Calculations on Hf2Ti3Ni9In5 (space group C2, No. 5) with DFT-r2SCAN yield a mean atomic volume of 15.0 Å³/atom.
With DFT-r2SCAN, we obtain for Y2ZrO4S (space group R-3m) a net magnetic moment μ of 0.00 Bohr magnetons per atom.
Calculations on Cs2PtAs2 (space group P21/c, No. 14) with DFT-HSE06 yield a calculated band-gap energy of 0.58 eV.
Calculations on Zr5CuAs3 (space group P63/mcm, No. 193) with DFT-r2SCAN yield a net magnetic moment μ of 0.00 Bohr magnetons per atom.
With DD-RSH-CAM, we obtain for potassium hydrogen sulfide (KSH) (space group P21/m, No. 11) a calculated band-gap energy of 6.29 eV.
Calculations on Cs2AgCl4 (space group P21/m, No. 11) with DFT-HSE06 yield an E_f of -1.35 eV per atom.
Calculations on TiVC2 (space group I41/amd, No. 141) (compare: mixture) with DFT-PBE yield a volume per atom (PBE) of 9.53 Å³/atom and a formation energy (DFT-PBE) of -0.633 eV per atom.
With DFT-r2SCAN, we obtain for BaBi3O4Te2 (space group Amm2, No. 38) a calculated density of 7.85 g/cm³, an energy relative to competing phases of 35 meV/atom, an atomization energy per atom of 3.81 eV per atom and a DOS at the Fermi level of 0.28 per eV per atom.
Calculations on Rb5OCl3 (space group P4/mmm) with DFT-r2SCAN yield a mean atomic volume of 36.0 Å³/atom.
With DFT-HSE06, we obtain for Y2HfO5 (space group Cm, No. 8) a calculated band-gap energy of 4.73 eV.
With DFT-PBE, we obtain for Th7Ni3 (space group P63mc, No. 186) a calculated density of 11.45 g/cm³, an energy relative to competing phases of -19 meV/atom, an atomization energy per atom of 6.11 eV per atom and a DOS at the Fermi level of 1.21 per eV per atom.
With DFT-PBE, we obtain for Ti3Ni4Sb4 (space group I-42m) an E_f of -0.56 eV per atom.